Calculated properties

G0W0 from HSE06 predicts that tetragonal magnesium cyanamide in I-42d, tetragonal has a minimum direct G0W0 band gap (HSE06 starting point) of 7.48 eV and a G0W0 offset of the lowest direct gap above the band gap (HSE06 starting point) of 0.26 eV.
r2SCAN+rVV10 gives monoclinic ordered CuGaTe0.5S1.5 in C2, monoclinic a first-step gravimetric O2 capacity of 1.3 %.
r2SCAN predicts that FeB-type zirconium monosilicide has a shear modulus μ of 99 GPa and a Young modulus of 243 GPa.
r2SCAN+U predicts that triclinic Mn5 O24 P6 Ti1 in P1, triclinic has a calculated density of 3.38 g/cm3 and an energy above the convex hull of competing phases of 37 meV per atom.